Simulation summary

1. GeSi6C7 (space group R3m): HISS+SOC theoretical band gap 3.04 eV
2. zinc-blende CdS, +1% equibiaxial strain in (111): HSE06 theoretical smallest direct gap 1.984 eV; vs observed: unstrained CdS (sphalerite, F-43m): band gap = 2.42 eV (298 K)